Computed values

- amorphous Ga-Zn oxide (Ga:Zn = 5:1), Ga atom (bonded to 4 O; 3.89 Å from the defect) at an O vacancy holding one H (charge -1; as H on metal; the missing O was bonded to 2 Ga and 1 Zn; nearest metals Ga at 1.6 Å, Ga at 1.6 Å, Zn at 2.3 Å, Ga at 2.9 Å and Ga at 3.1 Å): r2SCAN (remark: not checked against measurements; a learned potential made the glass; metals trap two of the electrons; without the cell's charged background, about 0.2 eV higher per unit of positive charge; with the core hole its sign may differ) initial-state Ga 1s core-level binding energy shift relative to the Ga average in the defect-free film 0.10 eV, defect-induced initial-state shift in the Ga 1s binding energy of the same atom 0.00 eV